Computed values

We ran r²SCAN+rVV10 on polar orthorhombic (Pca21) HfO2 with La on 6.25% of the cation sites and Nb on 6.25% of the cation sites ((001) film at +2% biaxial strain, one quasi-random Hf28La2Nb2O64 cell) and found that its effective coordination number of La is 6.8, its mean bond length of La is 2.391 Å, its effective coordination number of Hf is 6.5, its mean bond length of Hf is 2.141 Å, its effective coordination number of Nb is 5.9 and its mean bond length of Nb is 2.034 Å. We ran rev-vdW-DF2 on the Cu(111) slab with a single Br-for-Cu substitution at 2.1 Å depth and found that its height of Br above the clean surface's top atoms is -2.00 Å, its displacement of Br from the lattice site is 0.06 Å, its distance from Br to the nearest Cu is 2.61 Å, its Bader charge of Br is -0.38 e and its largest displacement of a host atom is 0.29 Å.